With rev-vdW-DF2, we obtain for the band of the antisymmetric Hf-O stretch of OH bonded to two Hf (mixed with the bend of OH bonded to two Hf; symmetric Hf-O stretch of OH bonded to two Hf; 2 modes per cell) at the reacting site after the step O-H* + O-HfCl3* → (O)2HfCl2* + HCl (earlier: HfCl4 binds at O-H and loses Cl as HCl) on a-HfO2 terminated by OH at an areal density of 6.7 nm⁻² (1.2 nm² surface cell) (remark: such values missed their lab check in r2SCAN+rVV10; one small patch, and a learned potential made the glass; the product may have lower forms; less sure, as it couples to atoms that were held) a harmonic wavenumber (intensity-weighted mean) of 507 cm-1.